Computed values

Within r²SCAN, the (102) surface of MgTaRh2 (P4/mmm, no. 123) is found to have a surface energy γ of 1.67 J/m².

The (001) surface of Ni6GeSi (P4/mmm) (no spin) was studied in r²SCAN, where its surface energy γ equals 2.36 J/m².

The (331) surface of half-Heusler NbCoSn (spin polarization neglected) was studied in r²SCAN (remark: may be polar), where its surface energy γ equals 2.37 J/m².

Within r2SCAN+rVV10, the (111) surface of C16 Zr2Ni (spin polarization neglected) is found to have a surface energy γ of 2.21 J/m².

The (110) surface of NbMo (Pm-3m) was studied in r²SCAN, where its surface energy γ equals 2.76 J/m².

The (101) surface of Ag2MgSiSe4 (I-42m, no. 121) was studied in r²SCAN, where its surface energy γ equals 0.35 J/m².

Within r²SCAN, the (111) surface of CoOs2B2 (P4/mbm, no. 127) is found to have a surface energy γ of 2.51 J/m².

Within r2SCAN+D4, the (101) surface of silicon monoselenide (SiSe) (Pnma, no. 62) is found to have a surface energy γ of 0.17 J/m².

Within r²SCAN, the (332) surface of Zr4PdGa (P4/mcc, no. 124) is found to have a surface energy γ of 1.79 J/m².

The (10-3) surface of Sb3AsTe6 (P2_1/m, no. 11) was studied in r2SCAN+rVV10, where its surface energy γ equals 0.21 J/m².

The (10-14) surface of α-Hg (R-3m) was studied in r2SCAN+rVV10, where its surface energy γ equals 0.59 J/m².

The (10-1) surface of Ba3Te4O11 (P-1, no. 2) was studied in r²SCAN, where its surface energy γ equals 0.35 J/m².